Calculated properties

According to HSE06, Ba1 O4 S1 (space group #141) has a calculated least direct gap of 7.74 eV.
At the HSE06 level, Cs2NaGdH4F2 (space group I4/mmm) shows a calculated least direct gap of 3.48 eV.
At the HSE06 level, Li8TaO6 (space group P-1) shows a calculated least direct gap of 1.81 eV.
According to HSE06+D3, RbGaAl2As2Te2 (space group I-4m2) has a calculated least direct gap of 1.96 eV, a calculated band gap with spin-orbit coupling of 1.75 eV, a density of 4.71 g/cm³ and an energy above competing phases of 41 meV/atom.